Computed values

La2Be2O5 (C2/c) by r2SCAN → ε(0) 36.8; vs experiment: static permittivity 25